First-principles data

When a Ga atom (bonded to 5 O; 3.21 Å from the defect) at interstitial H (charge -1; as H on metal; nearest metals In at 1.9 Å, In at 2.0 Å, Ga at 3.2 Å, Ga at 3.2 Å and In at 3.5 Å) in a-InGaO (In:Ga = 1:2) is calculated with r2SCAN meta-GGA (remark: not checked against measurements; a learned potential made the glass; usually not the lowest form at this charge; includes a lasting rearrangement of the glass; without the cell's charged background, about 0.2 eV higher per unit of positive charge; with the core hole its sign may differ), the initial-state ΔBE(Ga 1s) vs. the Ga mean in the defect-free film is -0.06 eV and the Ga 1s binding energy shift without final-state effects, relative to the same atom in the absence of the defect is 0.06 eV.